First-principles data

Within GGA-PBEsol, the (11-20) face of C₂Hf₃N₂Zr (space group R3m) (8.1-Å-thick slab) is found to have a WF of 3.3 eV.
Within PET-MAD-S 1.6 (machine-learned potential), AgInTiS3 (space group Cmcm) is found to have a Hill shear modulus of 25.77 GPa, a Hill Young's modulus EH of 67.17 GPa, a Poisson's ratio (Hill) of 0.303, a vL (polycrystal) of 4.411 km s⁻¹, an isotropic aggregate VS of 2.344 km s⁻¹ and a Debye characteristic temperature from elastic data of 279.9 K.
The (11-20) face of Cu₂Nb (space group P6/mmm) (6.4-Å-thick slab) was studied in HSE06, where its WF equals 4.7 eV.
The (110) surface of Zr4FeCu3 (space group P4/mmm) (6.8 Å film) was studied in GGA-PBEsol, where its average DOS within approximately ±0.2 eV of the Fermi level equals 1.027 states/eV per atom and its maximum local spin moment equals 0.000 μ_B.
Within AM05, a neutral vacant Po site (Va_Po) in NiPo (space group P6₃/mmc) (32-atom host supercell, Ni-rich regime) (remark: doubtful: it includes the strain energy of another functional's geometry) is found to have a formation energy of 1.7 eV.
Within GGA-PBEsol, a (110) thin film of Mg₃PdZn (slab thickness of about 9 Å, indexed in the ordered cell, Mg atoms nearest the surface replaced with In) is found to have a ⟨dNN⟩ of 2.716 Å, a geometric thickness (center to center of the outermost atoms) of 7.649 Å and a nearest-neighbor distance between a substituted site and the rest of the film of 2.754 Å.
Within HSE06, Fe substituting for Zn in Cu2ZnSiSe4 (space group Pmn21) (1 in 4) is found to have a unit-cell parameter a of 7.801 Å, a b-axis lattice constant of 6.821 Å, a lattice parameter c of 6.485 Å, a mean distance between the dopant and its 4 nearest neighbours of 2.498 Å and a ΔV_atom/V_atom of 0.187 %.
Within GGA-PBEsol, a (10-10) film of La6In2Sb (about 8 Å thick (on the ordered crystal's own axes)) is found to have an average DOS within approximately ±0.2 eV of the Fermi level of 1.728 states/eV per atom.
Within r²SCAN, the (100) face of Ag₂Au₆Zn₃ (space group C2/m) (9.2-Å-thick slab) is found to have a WF of 4.6 eV.
The (100) face of Al₃V₅ (space group I-4m2) (3.7-Å-thick slab) was studied in WC, where its average DOS within approximately ±0.2 eV of the Fermi level equals 1.061 states/eV per atom.
LaO₃ (space group Cmcm) was studied in GGA-PBEsol, where its average DOS within approximately ±0.2 eV of the Fermi level equals 0.172 states/eV per atom, its Hill shear modulus equals 34.85 GPa, its Hill Young's modulus EH equals 94.42 GPa, its Poisson's ratio (Hill) equals 0.355, its vL (polycrystal) equals 5.111 km s⁻¹ and its isotropic aggregate VS equals 2.425 km s⁻¹.
Within HSE06, a neutral Ga-on-Y antisite in YZn6Ga2 (space group P4/mmm) (36-atom cell, from the pure elements) (remark: doubtful: it includes the strain energy of another functional's geometry) is found to have a formation energy of 3.4 eV.
Within r2SCAN+rVV10, a substitutional Au impurity at the Ag site (Au_Ag) in AgGa₂Se₄ (space group P-42m) (on 1 of 4 sublattice sites) is found to have an average DOS within approximately ±0.4 eV of the Fermi level of 0.411 states/eV per atom.
The (100) surface of Ag2SnSTe2 (space group Cmc21) (13.2 Å film) was studied in rev-vdW-DF2, where its valence band maximum below the vacuum level equals 5.0 eV.
Within r²SCAN, a substitutional Cd impurity at the Au site (Cd_Au) in AuMgPtSc (space group F-43m) (on 1 of 16 sublattice sites) is found to have an average DOS within approximately ±0.4 eV of the Fermi level of 0.469 states/eV per atom.
A substitutional Pb impurity at the Ti site (Pb_Ti) in LiNbO3-type O₃TiZn (on 1 of 8 sublattice sites) was studied in SG4, where its ΔE_sub equals 7.0 eV.
Within r²SCAN, a substitutional Si impurity at the Ga site (Si_Ga) (next to 8 Ga and 4 Hf) in Ga₅HfMg₂ (space group C2/m) (on 1 of 20 sublattice sites) (remark: doubtful) is found to have a ΔE_sub of 0.4 eV.
The (110) face of InSn₂Te₄ (space group I-42d) (3.7-Å-thick slab) was studied in GGA-PBEsol, where its WF equals 5.1 eV.
A neutral P-on-Se antisite defect (P_Se) in C₂PSeTi₄ (space group P-6m2) (32-atom cell, chemical potentials of the pure elements) was studied in HSE06 (remark: doubtful: it includes the strain energy of another functional's geometry), where its formation energy equals 0.4 eV.
Within LDA, the (100) face of CuGe₂PdSr (space group I-4m2) (8.6-Å-thick slab) is found to have a calculated bandgap of 0.0 eV.
Within SOGGA, a substitutional Si impurity at the As site (Si_As) in AsPd₅Pt (space group P4/mmm) (on 1 of 4 sublattice sites) (remark: doubtful: it includes the strain energy of another functional's geometry) is found to have a ΔE_sub of -1.1 eV.
Within optB88-vdW, a substitutional Cd impurity at the Al site (Cd_Al) (site 1 of 2) in ordered Ga₀.₂₅Al₀.₇₅As (space group I-42m) (on 1 of 12 sublattice sites) is found to have a calculated maximum bandgap in the neighbourhood of the Fermi energy of 1.183 eV and a calculated highest occupied to lowest unoccupied eigenvalue gap of 0.000 eV. Experimentally, undoped Ga0.25Al0.75As (alloy, F-43m) has a band gap of 2.0 eV (300 K, indirect, Schottky barrier photoresponse).
Ge₂PdPt₅Si (space group Cm) was studied in N12, where its average DOS within approximately ±0.4 eV of the Fermi level equals 0.223 states/eV per atom.
Within r²SCAN, the (100) face of CaMn₂NP (space group Cmcm) (5.3-Å-thick slab) is found to have a ⟨dNN⟩ of 2.062 Å, a geometric slab thickness excluding atomic radii of 3.703 Å and a shortest interatomic distance d_min of 1.789 Å.
A neutral vacant Cr site (Va_Cr) in BCrW (space group Immm) (30-atom supercell) was studied in r²SCAN, where its average DOS within approximately ±0.4 eV of the Fermi level equals 0.493 states/eV per atom.
Al substituting for Cd in BeCdSi2As4 (space group I-4) (1 in 4) was studied in PET-OMAD-S (machine-learned potential), where its ΔE_sub equals -0.5 eV.
hexagonal FeGeNi was studied in GGA-PBEsol (remark: not the ground state), where its formation energy equals -0.2 eV/atom.
Pt₂ScZn₃ (space group P6/mmm) was studied in r²SCAN, where its unit-cell parameter a equals 5.109 Å and its lattice parameter c equals 4.276 Å.
Within HSE06, Pb substituting for Hg (site 1 of 4) in MgCd3Hg4Te8 (space group Pm) (1 in 8) is found to have a calculated maximum bandgap in the neighbourhood of the Fermi energy of 0.504 eV and a calculated highest occupied to lowest unoccupied eigenvalue gap of 0.504 eV.
Within PBEsol+D3, the neutral He interstitial (Heᵢ) in IMgO₆Tl (space group P312) (27-atom cell, chemical potentials of the pure elements) (remark: doubtful: it includes the strain energy of another functional's geometry) is found to have a formation energy of 0.8 eV.
Co₂PtTi (space group P2₁/m) was studied in GGA-PBEsol, where its magnetic moment per atom equals 0.4 μB/atom.
Within N12, a neutral Al-on-Ga antisite defect (Al_Ga) in Al₂GaN₆Sc₃ (space group P-3m1) (48-atom cell, chemical potentials of the pure elements) (remark: doubtful: it includes the strain energy of another functional's geometry) is found to have a formation energy of -2.0 eV.